Simulation summary

When FeMn4Ta5 (space group P4/mmm) is calculated with r2SCAN, the d ln M/d ln V is 2.50 and the B is 245 GPa.